crystal  space group  case  method  remark  computed band gap [eV]
TiCaCl6  #148  -  PBEsol  -  2.1
C7H5As  #7  -  r²SCAN+D3(BJ)  -  2.5
BaLuP2O8  P-3m1  +2% biaxial strain in the (0001) plane  HSE06  -  0.0
Cs2RbAsF6  Fm-3m  +1.2% biaxial strain in the (110) plane  HSE06  -  5.7
Ti2ZrPb3O9  #6  +0.8% uniaxial strain along [001]  B3LYP  -  3.7
C6H6IAs  #11  -  HISS  -  3.5
AlS  P63/mmc  -  DSH  -  2.5
Au2Mg2Ca3P4  #164  +3.6% shear strain between [0001] and [1-100]  PBEsol  -  0.0
ordered Sr0.25Ca0.75Mg  #123  -  r2SCAN  -  0.0
Ti3Mo5  P4/mmm  +2.4% biaxial strain in the (110) plane  r2SCAN  -  0.0
ordered Ge2.5Si2.5C  #8  +1.6% uniaxial strain along [010]  GFN1-xTB (tight binding)  -  0.0
Cd3Zn5Se4Te4  R3m  -  N12  doubtful: the gap is so narrow that the bands may be crossed or inverted  0.1